Computed values

Pt(PF3)4–purge–Si3H8–purge sequence for thermal ALD of PtSi on the Si-terminated PtSi(011) substrate (lattice constants b < a < c), doses: 10 Pa for 2 s then 100 Pa for 10 s, with 5 s purges | a mean-field microkinetic model on rev-vdW-DF2 (worse than guessing on published processes) (remark: this model missed its lab check; growth from the precursor alone may be false; its growth probably isn't truly self-limited; saturation is unsure, as dense layers rebuild the surface; no growth of PtSi; that may be false, as this functional puts deposition too far uphill; not yet steady) | net GPC (Pt, 100 °C): 0.00 atoms/nm² | net GPC (Si, 100 °C): 0.00 atoms/nm²